First-principles data

H-Si(100) (2×1, singly terminated dimer atoms) relative to a-SiO2 at a surface OH coverage of 4.1 nm⁻², initial uptake of MoOCl4 with no inhibitor, precursor gas at 10 Pa / transition-state theory on optB88-vdW//r2SCAN+rVV10 (no better than guessing on published processes) (remark: r2SCAN+rVV10 missed its lab check on sticking probabilities; first steps on ideal surfaces, not a film's selectivity; one patch of a glass that a learned potential made; the limits are for a further step that takes 1 s or no time; the slab has a lower form; this approach missed its lab check on selectivity; uptake on H-terminated Si is rough) / lower bound of the common logarithm of the H-terminated Si to SiO2 uptake-rate ratio at T = 250 °C -5.5 / lower bound of the common logarithm of the H-terminated Si to SiO2 uptake-rate ratio at T = 400 °C -4.7 / lower bound of the common logarithm of the H-terminated Si to SiO2 uptake-rate ratio at T = 550 °C -5.8 / upper limit on the base-10 logarithm of the ratio of precursor uptake rates on hydrogen-passivated silicon versus SiO2 at 250 °C -2.7 / upper limit on the base-10 logarithm of the ratio of precursor uptake rates on hydrogen-passivated silicon versus SiO2 at 400 °C -2.0 / upper limit on the base-10 logarithm of the ratio of precursor uptake rates on hydrogen-passivated silicon versus SiO2 at 550 °C -1.5